Tl2CaS2 (P-3m1) by DFT (r2SCAN) -> density 5.98 g/cm³, cohesive energy 3.67 eV/atom
RbCuF4 (No. 140) by DFT (r2SCAN) -> density 4.33 g/cm³, energy above competing phases -19 meV/atom, cohesive energy 3.56 eV/atom
Ag2CrO2 (No. 164) by r2SCAN+rVV10 -> density 7.74 g/cm³, energy above competing phases 8 meV/atom, cohesive energy 4.51 eV/atom, states at Fermi level 0.35 per eV per atom
K2Pt (No. 194) by r2SCAN+rVV10 -> density 5.28 g/cm³, energy above competing phases 173 meV/atom, cohesive energy 2.62 eV/atom
Ba3Ni2NbO9 (Cm) by r2SCAN+U -> density 6.21 g/cm³, energy above competing phases 37 meV/atom
GdNi3Al2 (P6/mmm) by DFT (r2SCAN) -> density 7.24 g/cm³, energy above competing phases 8 meV/atom, cohesive energy 4.76 eV/atom, states at Fermi level 0.46 per eV per atom
iron(II) fluoride (FeF2) (No. 141) by r2SCAN+U -> density 3.35 g/cm³, energy above competing phases 224 meV/atom [measured: FeF2 (rutile, P42/mnm): density = 4.28 g/cm³]
Sn2Ge5Te2I10 (P-3m1) by r2SCAN+rVV10 -> density 5.27 g/cm³, energy above competing phases 28 meV/atom, cohesive energy 2.76 eV/atom
LuSF (No. 129) by DFT (r2SCAN) -> density 8.17 g/cm³, energy above competing phases 23 meV/atom, cohesive energy 5.94 eV/atom [measured: LuSF (hexagonal β, P63/mmc): density = 6.73 g/cm³ (X-ray density)]
MnTcO3 (No. 148) by r2SCAN+U -> density 5.98 g/cm³, energy above competing phases 50 meV/atom
PaGe2Si (No. 131) by DFT (r2SCAN) -> density 9.01 g/cm³, energy above competing phases 35 meV/atom, cohesive energy 5.07 eV/atom, states at Fermi level 0.61 per eV per atom
Ca3Pt2Au2 (R3) by DFT (r2SCAN) -> density 9.88 g/cm³, cohesive energy 4.35 eV/atom, states at Fermi level 0.264 per eV per atom